DFT results

[hybrid DFT (HSE06)] cubic Y2O3, yttrium-site scandium, on the Y site with 6 O neighbours at a mean 2.28 Å, net spin 0 μB at charge 0 and 1 μB at charge -1 (remark: the host also self-traps holes; such values missed their lab check): spectral width of the emission at T = 0 K (h⁺ capture, initial q = -1) = 0.56 eV
[HISS] antiferrodistortive SrTiO3, titanium-site molybdenum, net spin 1 μB at charge +1 and 2 μB at charge 0 (remark: depends on the cell's size; may include a distortion of the host itself; such values missed their lab check): spectral width of the emission at T = 0 K (h⁺ capture, initial q = 0) = 0.55 eV
[HISS] beta-Ga2O3, pair made of oxygen-site carbon and a vacant oxygen site, on the O site with 3 Ga neighbours at a mean 1.91 Å and the O site with 4 Ga neighbours at a mean 2.01 Å, net spin 0 μB at charge 0 and 1 μB at charge -1 (remark: one charge is never the lowest (negative U); one vibration describes it poorly; the host also self-traps holes; such values missed their lab check): spectral width of the emission at T = 0 K (h⁺ capture, initial q = -1) = 0.48 eV
[DD-r2SCAN] hexagonal La2O3 (space group #164), lanthanum-site cobalt, net spin 5 μB at charge +1 and 4 μB at charge 0 (remark: such values missed their lab check): emission FWHM at 0 K for electron capture in charge state +1 = 0.51 eV